Calculated properties

[r2SCAN with hybrid band edges] Si channel with an a-Si0.9Be0.1O1.9 dielectric (remark: a learned potential made the glass; this method failed its lab check): conduction band offset (insulator minus the semiconductor) = 3.124 eV, valence band offset (barrier for holes from the semiconductor into the insulator) = 5.275 eV
[dielectric-dependent PBE0] GaN channel with an a-AlNbO4 dielectric (remark: a learned potential made the glass): calculated forbidden gap width of the dielectric = 5.867 eV
[r2SCAN+rVV10] film of cubic PbSe(100) on cubic AgSbF6(100): work of separation = 0.66 J/m2, shortest distance across the interface = 2.47 Å, dipole-induced potential shift at the interface = -0.70 eV
[r2SCAN+rVV10 with HSE06 band edges] monoclinic ZrO2(11-1)/monoclinic MgWO4(11-1) junction: VBM of the film relative to the substrate = 0.87 eV, CBM of the film relative to the substrate = 1.26 eV
[r2SCAN] ZnO(0001) with an AuIn2 overlayer: areal energy density of the interface = 1.29 J/m2
[HSE06] Ge in place of Si at the interface of C49-TiSi2(010) on Si(001), 1.69×10¹⁴ per cm² (remark: an idealized interface; the same calculation in r2SCAN failed its lab check): change in electron barrier height upon doping = 0.01 eV
[HSE06 with r2SCAN's spin-orbit shift] MoSi2N4 on BiI3: calculated energy gap of the bottom layer = 2.164 eV, calculated energy gap of the top layer = 2.396 eV
[r2SCAN with HSE06 band edges] InGaAs2(001) with a V3Rh overlayer (remark: this method failed its lab check): barrier height ΦBn = 0.17 eV, barrier height ΦBp = 0.35 eV
[r2SCAN] crystalline NbYN2 on amorphous Al2O3 (remark: a learned potential made the glass): metal work function after separation from the dielectric = 2.414 eV, unrelaxed W_sep = 1.722 J/m2
[r2SCAN+rVV10] corundum-structured In2O3(01−12) covered by Ti(0001) (remark: the interface didn't stay intact): interfacial separation = 0.81 Å
[r2SCAN+rVV10] P-6m2 WN(10-12) on Imma SiB3(100): shortest distance across the interface = 2.09 Å, dipole-induced potential shift at the interface = -0.54 eV
[r2SCAN+rVV10 with HSE06 band edges] cubic TiW(110) [bcc (110)] deposited on orthorhombic HfGeTe4(010) (remark: this method failed a lab check: a barrier's change between two metals on one substrate): barrier height ΦBn = 0.30 eV, barrier height ΦBp = 0.35 eV